Crystal; Symmetry; Case; measured; Method; Remark; Result
BeMg2S2Se; P3m1, trigonal; V(Be) (q = 0), 24-atom cell, chemical potentials of the pure elements; -; MACE-MPA-0 (machine-learned potential); -; defect formation energy 3.4 eV
β-GaAlO3; C2/m; (100) surface, 17.9 Å film; -; PBEsol; -; electron affinity χ 4.1 eV
Sc3InGa2N6; P3m1; S substituting for N (site 5 of 6), 1 in 24; -; PBEsol; -; "calculated width of the largest electronic gap close to E_F 1.007 eV; calculated gap between the highest occupied and lowest unoccupied levels 0.000 eV"
Si8Ge6SnC; Cm, monoclinic; -; -; PBEsol; -; mean atomic volume 20 Å3/atom
SrCaPBr; P4/mmm, tetragonal; -; -; PBEsol; -; "a-axis lattice constant 4.335 angstrom; lattice parameter c 5.855 angstrom"
Hf3VN4; C2/m, monoclinic; -; -; r²SCAN; -; calculated bandgap energy 0.0 eV
BiSbSeTe2; P2/m, monoclinic; -; -; MS2; doubtful: it includes the strain energy of another functional's geometry; ΔE_f -0.2 eV atom⁻¹
rock-salt MnO; Fm-3m, cubic; -; ordered moment = 4.79 μB (for Mn); optB88-vdW; not the ground state; "density of states N(E) averaged over approximately E_F ± 0.2 eV 0.479 states/eV per atom; Fermi velocity averaged over the Fermi surface 3.552 10⁵ m/s; spin polarization P close to the Fermi level 39.09 %; maximum local spin moment 4.380 Bohr magnetons"
(110)-oriented α-WP2 surface; -; slab thickness = 11.6 Å; -; PET-MAD-S 1.6 (machine-learned potential); -; surface energy σ 1.4 J/m2
BiTeI; P3m1, trigonal; ultrathin sheet, layer count 2; -; LDA; doubtful; valence band maximum below the vacuum level 5.9 eV
(100)-oriented GaPb2Sn2 surface; P2/c, monoclinic; slab thickness = 18.3 Å; -; PBE; -; density of states N(E) averaged over approximately E_F ± 0.2 eV 0.409 states/eV per atom
NbW3Se2S2Te4; Pm, monoclinic; -; -; PBE+D3(BJ); -; "a-axis lattice constant 5.872 angstrom; b lattice parameter 3.369 angstrom; lattice parameter c 13.19 angstrom; angle between the a and c axes of the conventional cell 90.61 degrees"